| compound | space group | case | functional | remark | result |
|---|---|---|---|---|---|
| Ag2BeSiSe4 | I-4 | electrons | HSE06+SOC | - | thermopower S with 1e+18 carriers/cm³ at 900 K -422 uV/K; thermopower S with 1e+19 carriers/cm³ at 900 K -233 uV/K; thermopower S with 1e+20 carriers/cm³ at 900 K -101 uV/K |
| tetragonal SrLa2Se4 | I-42d | holes | HSE06+SOC | - | thermopower S with 1e+18 carriers/cm³ at 900 K 701 uV/K; thermopower S with 1e+19 carriers/cm³ at 900 K 503 uV/K; thermopower S with 1e+20 carriers/cm³ at 900 K 310 uV/K; thermopower S with 1e+21 carriers/cm³ at 900 K 141 uV/K |
| tetragonal Cs3TiF7 | P4/mbm | n-type carriers | r²SCAN+SOC | The electrons are so heavy that they may hop rather than move in bands, which the calculation assumes | thermopower S with 1e+18 carriers/cm³ at 900 K -868 uV/K; thermopower S with 1e+19 carriers/cm³ at 900 K -669 uV/K; thermopower S with 1e+20 carriers/cm³ at 900 K -471 uV/K; thermopower S with 1e+21 carriers/cm³ at 900 K -270 uV/K |
| olivine-type Mg2SnS4 | - | n-type carriers | HSE06+SOC | - | thermopower S with 1e+18 carriers/cm³ at 900 K -677 uV/K; thermopower S with 1e+19 carriers/cm³ at 900 K -479 uV/K; thermopower S with 1e+20 carriers/cm³ at 900 K -284 uV/K; thermopower S with 1e+21 carriers/cm³ at 900 K -99 uV/K |